First-principles data

With DFT-LDA, we obtain for a 5-layer stack of WS2 in AbA CaC AcA CaC AbA stacking (sites lettered from the bottom, anions in capitals) (remark: not checked against measurements) an interplanar spacing across the van der Waals gap between layers 1 and 2 from the bottom of 2.943 Å, an interplanar spacing across the van der Waals gap between layers 2 and 3 from the bottom of 2.949 Å, an interplanar spacing across the van der Waals gap between layers 3 and 4 from the bottom of 2.949 Å and an interplanar spacing across the van der Waals gap between layers 4 and 5 from the bottom of 2.943 Å. With DFT-LDA, we obtain for a 5-layer stack of MoS2 in AbA BcB CaC BcB CbC stacking (stacking notation starts at the bottom, capitals mark anions) (remark: not checked against measurements) an interplanar spacing across the van der Waals gap between layers 1 and 2 from the bottom of 2.893 Å, an interplanar spacing across the van der Waals gap between layers 2 and 3 from the bottom of 2.896 Å, an interplanar spacing across the van der Waals gap between layers 3 and 4 from the bottom of 2.898 Å and an interplanar spacing across the van der Waals gap between layers 4 and 5 from the bottom of 2.926 Å.